Calculated properties

diamond cubic Si in Fd-3m, Rh on Si's site, neutral, 1 unpaired electron
functional: DFT-r2SCAN
remark: rough, as its electronic state depends on the k-points
d_Rh–Si (3 nearest Si): 2.31 Å
Rh–Si stretching force constant for the 3 nearest Si neighbors: 8.9 eV/Å²
Rh–Si distance (4th nearest Si atom): 2.34 Å
k_stretch(Rh–Si) for the 4th nearest Si: 8.3 eV/Å²